Calculated properties

r2SCAN run on wurtzite AlN (P63mc), Y on Al's site next to Zr on Al's site, charge +1 (remark: such values missed their lab check, which had only other elements) finished: initial-state Al 2p core-level binding energy shift relative to the pristine crystal for an atom 3.8 Å from the defect center = 0.78 eV, initial-state chemical shift of the Al 2p binding energy with respect to the defect-free host, averaged over 2 atoms located 4.1 Å from the center of the defect = 0.42 eV, initial-state chemical shift of the Al 2p binding energy with respect to the defect-free host, averaged over 2 atoms located 4.4 Å from the center of the defect = 0.56 eV, initial-state Al 2p core-level binding energy shift relative to the pristine crystal for an atom 4.6 Å from the defect center = 0.29 eV, initial-state Al 2p core-level binding energy shift relative to the pristine crystal for an atom 6.1 Å from the defect center = 0.70 eV